| formula | functional | result |
|---|---|---|
| ZnTe(111)B/Mg4Ta2O9(0001) | r2SCAN+rVV10 | work of separation 1.08 J/m²; shortest distance across 1.98 Å; interface dipole 2.13 eV |
| YSe(100)/PdGa(110) | r2SCAN+rVV10 | work of separation 1.88 J/m²; shortest distance across 2.62 Å; contact potential -1.85 eV |
| BaNb4O6(001)/cubic TaN(100) | r2SCAN+rVV10 | work of separation 3.01 J/m²; shortest distance across 2.14 Å; contact potential 0.517 eV |
| Pnma CaSc2O4(001) on F-43m InSb(110) | r2SCAN+rVV10 | work of separation 0.619 J/m²; shortest distance across 2.16 Å; interface dipole -0.540 eV |